Simulation summary

- Rb3Nb2AsSe11 [Cc]: LAK ΔE_f -0.9 eV/atom